Computed values

We ran r²SCAN on Al₄GaN₅ [Imm2] (+0.5% uniaxial deformation along [100]) and found that its unit-cell edge length a is 3.123 Å, its cell parameter along the b axis is 15.55 Å, its c is 4.379 Å, its crystal density is 3.867 g cm⁻³, its mean distance to the closest neighbouring atom is 1.893 Å and its shortest Ga nearest-neighbour distance is 1.946 Å.
We ran HSE on HgCu₂GeS₂Te₂ [C2] ((010) plane strained biaxially by +2%, remaining dimensions unchanged) and found that its computed direct band gap is 0.650 eV, its strain energy E_s is 7.136 meV per atom and its average in-plane stress (σ_xx + σ_yy)/2 (tensile > 0) is 2.281 GPa.
We ran GFN1-xTB (tight binding) on Ga6P2As3Sb [P-4m2] (on the lattice of In6P2As3Sb) (remark: without LO-TO splitting) and found that its highest phonon wavenumber at q = 0 (without LO–TO splitting) is 258 cm^-1.
We ran r²SCAN on InGa5BAs7 [R3m] (+3% uniaxial strain along [0001]) and found that its strain energy E_s is 9.085 meV per atom and its uniaxial stress (tension positive) is 4.330 GPa.
We ran PET-OMat-S (machine-learned potential) on RbCdCl3 [P63/mmc] (+1.5% biaxial strain in the (10-10) plane) and found that its lowest q = 0 optical phonon frequency ν_opt (minus sign if imaginary) is -30.13 cm^-1.
When PbSiS2Se2 [C2] is calculated with GGA-PBEsol, the formation energy is -0.27 eV/atom.
When YMg2SbO6 [R3] (on the lattice of YCd2SbO6) is calculated with HISS, the computed band gap E_g is 5.45 eV.
When GaIr₂Sr₂Si [P4mm] is calculated with HSE (remark: doubtful: it includes the strain energy of another functional's geometry), the formation energy is -0.72 eV/atom.
When RbKCaPbO4 [P2/m] is calculated with SevenNet-l3i5 (machine-learned potential), the formation energy is -1.64 eV/atom.
When Ti₂Ba₃S₆ [I4/mmm] ((001) plane strained biaxially by +0.5%) is calculated with r²SCAN (remark: doubtful), the strain energy E_s is 0.544 meV per atom and the average in-plane stress (σ_xx + σ_yy)/2 (tensile > 0) is 0.656 GPa.
When moganite (SiO₂) [C2/c] ((010) plane strained biaxially by +1.5%) is calculated with r²SCAN, the maximum first-shell O–neighbour separation r_max is 1.621 Å and the strain perpendicular to the (010) plane is 0.137 %.
We ran PET-OMAD-S (machine-learned potential) on CaZnSi [P63/mmc] and found that its formation energy is -0.48 eV/atom.